Calculated properties

HSE06 on r2SCAN geometries gives a Zn atom (bonded to 4 O; 3.47 Å from the defect) at an O vacancy (charge +2; the missing O was bonded to 2 In and 2 Zn; nearest metals Zn at 2.1 Å, In at 2.3 Å, In at 2.3 Å, Zn at 2.4 Å and Zn at 3.5 Å) in amorphous In-Ga-Zn oxide (In:Ga:Zn = 2:1:3) (remark: such values missed their lab check; a learned potential made the glass) a quadrupole coupling C_Q of ⁶⁷Zn of 34.1 MHz.
transition-state theory on PBEsol with r2SCAN+rVV10's prefactor predicts that Co/Ir(111) (single adatom, 1.5% biaxial tensile strain) (remark: not checked against measurements) has a rate per path of hopping in the easiest direction (25 °C) of 3e+06 s⁻¹, a rate per path of hopping in the easiest direction (100 °C) of 4.7e+07 s⁻¹, a rate per path of hopping in the easiest direction (250 °C) of 1.1e+09 s⁻¹ and a rate per path of hopping in the easiest direction (400 °C) of 6e+09 s⁻¹.
LAK on r2SCAN geometries predicts that a Zn atom (bonded to 4 O; 3.91 Å from the defect) at an O vacancy (charge +2; the missing O was bonded to 3 In and 1 Zn; nearest metals Zn at 2.1 Å, In at 2.5 Å, In at 2.6 Å, In at 2.8 Å and Zn at 3.1 Å) in amorphous InGaZnO_x (In/Ga/Zn molar ratio 5/1/3) (remark: such values missed their lab check; a learned potential made the glass; includes a lasting rearrangement of the glass) has a quadrupole coupling C_Q of ⁶⁷Zn of -22.2 MHz.
HSE06 gives O substituting for N paired with Zr substituting for Al in wurtzite aluminium nitride (space group P6$_{3}$mc, No. 186) (charge +1, spin 1/2, about Cs symmetry, nucleus: Zr with 4 N at 2.04 to 2.69 Å and 1 O at 2.20 Å, part of the defect and with the most spin) (remark: hardly checked against measurements for such a metal; much of the isotropic part may be the PAW potential's error; the isotropic part is numerically unsure by about 3 MHz; the orbital term is left out, and may be large; the isotropic part lacks core polarization) an isotropic ⁹¹Zr hyperfine coupling a of 101 MHz.
DD-PBE0 on HSE06 geometries predicts that the Ti interstitial in germanium-I (at the measured lattice, charge +1, spin 3/2, about Td symmetry, nucleus: Ge with 4 Ge at 2.43 to 2.52 Å and 1 Ti at 2.57 Å, 2.57 Å from the atom with the most spin, mean of 4 alike) (remark: the isotropic part lacks core polarization) has an isotropic ⁷³Ge hyperfine coupling a of 1.65 MHz and an axial ⁷³Ge hyperfine coupling b (A∥ = a + 2b) of -0.21 MHz.
RPBE//r2SCAN+rVV10 gives the reaction Si2H6(g) → SiH3* + SiH3* (dissociative adsorption; SiH3 goes to the In atom and SiH3 to the As atom) at two bonded surface atoms (bare In and bare As) on clean (110) surface of InAs (1.57 nm² simulation cell) (remark: not checked against measurements) an adsorption energy before reaction (negative if bound) of 0.23 eV and a reaction energy (from the separated reactants to the product) of -0.07 eV.
PBE0-D3(BJ)/SMD//B3LYP-D4 predicts that the aqueous-phase Si–O bond cleavage of Si(NH$_{2}$)(OH)$_{2}$–OSiH$_{3}$ (silicon oxynitride cluster) by HF$_{2}$⁻ in the presence of NH$_{4}$⁺ (associative route in 1 M pre-associated etchant with 3 extra explicit solvent waters) (remark: this method missed its lab check; probably overstates the barrier, as another protonated group would leave first; a lower path may exist) has a Gibbs energy barrier at 25 °C (largest rise from the reactants or any minimum reached first) of 63.4 kJ/mol and a log10 of the Eyring rate per bond in s⁻¹ (25 °C, 1 mol/L of preassociated etchant) of 1.7.
r2SCAN gives the recoil ejection of H2O from the surface of rearranged form of bare monoclinic HfO2(001), then modified (added HCl: 11.4 per nm²) (T = 0 K, supercell area 1.06 nm², outward normal recoil of the whole H$_{2}$O species, with its O atom 2.31 Å deeper than the topmost atom and 1 O–Hf bond to the surface) a length of its O-Hf bond to the surface (before the kick) of 2.18 Å, a mean O-H bond length within the group (before the kick) of 0.98 Å, a total Bader charge of the group (before the kick) of 0.05 e, a Bader charge of the kicked O (before the kick) of -1.36 e and a mean Bader charge of the Hf bonded to it (before the kick) of 2.47 e.